DFT results

| Compound | Symmetry | Case | Method | Result | measured |
|---|---|---|---|---|---|
| HoRh₃B₂ | P6/mmm | - | r²SCAN | ρ_calc 10.56 g cm⁻³; energy relative to competing phases -4 meV atom⁻¹; density of states at the Fermi level 0.36 per eV per atom | - |
| InSb₂S₄Cl | C2/m | - | r²SCAN+rVV10 | ρ_calc 4.74 g cm⁻³; energy relative to competing phases 28 meV atom⁻¹; cohesive energy (E_coh) 3.32 eV atom⁻¹ | - |
| NiO2 | P2/m | - | r²SCAN | ρ_calc 5.58 g cm⁻³; cohesive energy (E_coh) 4.28 eV atom⁻¹ | - |
| Ba₃NiC₆ | P6₃/m | - | r²SCAN | ρ_calc 3.92 g cm⁻³; energy relative to competing phases 41 meV atom⁻¹; cohesive energy (E_coh) 5.79 eV atom⁻¹ | - |
| Pt₃SnS | Pm-3m | - | r²SCAN | ρ_calc 12.74 g cm⁻³; energy relative to competing phases 683 meV atom⁻¹; cohesive energy (E_coh) 4.46 eV atom⁻¹; density of states at the Fermi level 0.12 per eV per atom | - |
| tetragonal BiOI | - | - | r²SCAN | ρ_calc 7.58 g cm⁻³; energy relative to competing phases -26 meV atom⁻¹; cohesive energy (E_coh) 3.17 eV atom⁻¹ | density 7.92 g/cm³ (tetragonal, 298 K) |
| Sb₆Te₂Se | P-3m1 | - | r²SCAN+rVV10 | ρ_calc 5.92 g cm⁻³; energy relative to competing phases 30 meV atom⁻¹; cohesive energy (E_coh) 2.78 eV atom⁻¹; density of states at the Fermi level 0.05 per eV per atom | - |
| Mn₂Co₄GeSi | R-3m | - | r²SCAN | ρ_calc 8.30 g cm⁻³; energy relative to competing phases 2 meV atom⁻¹; cohesive energy (E_coh) 4.60 eV atom⁻¹; density of states at the Fermi level 0.28 per eV per atom | - |
| YFe₃CoSb₁₂ | R-3 | - | r²SCAN | ρ_calc 7.81 g cm⁻³; energy relative to competing phases 84 meV atom⁻¹; cohesive energy (E_coh) 3.25 eV atom⁻¹ | - |
| NF3 | R3c | - | r²SCAN+rVV10 | ρ_calc 2.15 g cm⁻³; energy relative to competing phases 8 meV atom⁻¹; cohesive energy (E_coh) 2.39 eV atom⁻¹ | - |
| Mn₃NbO₈ | P2 | - | r²SCAN+U | ρ_calc 5.31 g cm⁻³; energy relative to competing phases 39 meV atom⁻¹; density of states at the Fermi level 0.01 per eV per atom | - |
| La₂BiV₂O₈(PO₄) | C2/c | - | r²SCAN | ρ_calc 5.81 g cm⁻³; energy relative to competing phases 35 meV atom⁻¹; cohesive energy (E_coh) 6.03 eV atom⁻¹ | - |
| Rb₄CaP | P4/nmm | - | r²SCAN | ρ_calc 1.86 g cm⁻³; cohesive energy (E_coh) 1.86 eV atom⁻¹ | - |
| LiAl₃ | I4/mmm | - | r²SCAN | ρ_calc 2.27 g cm⁻³; energy relative to competing phases 31 meV atom⁻¹; cohesive energy (E_coh) 3.15 eV atom⁻¹; density of states at the Fermi level 0.31 per eV per atom | - |
| Fe₃CoGe₄ | R3 | - | r²SCAN | ρ_calc 8.47 g cm⁻³; energy relative to competing phases 161 meV atom⁻¹; cohesive energy (E_coh) 4.20 eV atom⁻¹; density of states at the Fermi level 0.38 per eV per atom | - |
| Cs₂Cd₃Te₄ | Pnma | - | r²SCAN+rVV10 | ρ_calc 5.37 g cm⁻³; energy relative to competing phases 11 meV atom⁻¹; cohesive energy (E_coh) 2.59 eV atom⁻¹ | Cs2Cd3Te4 (phase not stated): density 5.54 g/cm³ |
| Li₂Cu₄TaVS₈ | P-42m | - | HSE | ρ_calc 3.43 g cm⁻³; energy relative to competing phases 13 meV atom⁻¹ | - |
| LiFe₂Rh₃O₈ | P4₃32 | - | r²SCAN+U | ρ_calc 6.20 g cm⁻³; energy relative to competing phases 11 meV atom⁻¹ | - |
| Bi₉Te | Pmma | - | r²SCAN+rVV10 | ρ_calc 9.63 g cm⁻³; energy relative to competing phases 47 meV atom⁻¹; cohesive energy (E_coh) 2.54 eV atom⁻¹; density of states at the Fermi level 0.34 per eV per atom | - |
| ZrW₂N₄ | Pbcn | - | r²SCAN | ρ_calc 10.75 g cm⁻³; energy relative to competing phases -167 meV atom⁻¹; cohesive energy (E_coh) 6.95 eV atom⁻¹ | - |
| NbCd₄ | I4/mmm | - | r²SCAN | ρ_calc 9.00 g cm⁻³; energy relative to competing phases 88 meV atom⁻¹; cohesive energy (E_coh) 2.05 eV atom⁻¹; density of states at the Fermi level 0.41 per eV per atom | - |
| Cd₅Te₄S | R3m | - | r²SCAN+rVV10 | ρ_calc 5.62 g cm⁻³; energy relative to competing phases 32 meV atom⁻¹; cohesive energy (E_coh) 2.50 eV atom⁻¹ | - |
| Pb₅Bi₄Sn₂Te₁₃ | P-1 | - | r²SCAN | ρ_calc 7.23 g cm⁻³; energy relative to competing phases 29 meV atom⁻¹; cohesive energy (E_coh) 2.81 eV atom⁻¹ | - |
| Y₃Ta₂NbO₁₂ | C2/c | - | r²SCAN | ρ_calc 6.87 g cm⁻³; energy relative to competing phases 3 meV atom⁻¹; cohesive energy (E_coh) 7.35 eV atom⁻¹ | - |
| orthorhombic BaGe₂ | - | - | r²SCAN+rVV10 | ρ_calc 5.22 g cm⁻³; energy relative to competing phases -48 meV atom⁻¹; cohesive energy (E_coh) 4.09 eV atom⁻¹ | density 5.14 g/cm³ (orthorhombic BaSi2 type) |
| Li3Pd2CuH9 | R-3m | - | r²SCAN | ρ_calc 3.76 g cm⁻³; energy relative to competing phases 126 meV atom⁻¹; cohesive energy (E_coh) 2.67 eV atom⁻¹; density of states at the Fermi level 0.12 per eV per atom | - |
| LuScTe₂Se₂ | C2/c | - | r²SCAN | ρ_calc 6.43 g cm⁻³; energy relative to competing phases 95 meV atom⁻¹; cohesive energy (E_coh) 4.44 eV atom⁻¹ | - |
| skippenite (Bi2TeSe2) | R-3m | - | r²SCAN | ρ_calc 7.25 g cm⁻³; energy relative to competing phases 41 meV atom⁻¹; cohesive energy (E_coh) 2.72 eV atom⁻¹ | density 7.94 g/cm³ (skippenite, calculated from X-ray cell) |
| AgSe | R-3m | - | r²SCAN | ρ_calc 6.16 g cm⁻³; energy relative to competing phases 103 meV atom⁻¹; cohesive energy (E_coh) 2.71 eV atom⁻¹; density of states at the Fermi level 0.35 per eV per atom | - |
| VCoSi | P-62m | - | r²SCAN | ρ_calc 6.40 g cm⁻³; energy relative to competing phases 53 meV atom⁻¹; cohesive energy (E_coh) 5.19 eV atom⁻¹; density of states at the Fermi level 0.78 per eV per atom | - |
| CaIn₄Se₇ | C2 | - | r²SCAN | ρ_calc 4.67 g cm⁻³; energy relative to competing phases 56 meV atom⁻¹; cohesive energy (E_coh) 3.36 eV atom⁻¹ | - |
| Pr₄Sn₃Sb₈ | C2/m | without spin polarization | r²SCAN | ρ_calc 7.05 g cm⁻³; density of states at the Fermi level 0.317 per eV per atom | - |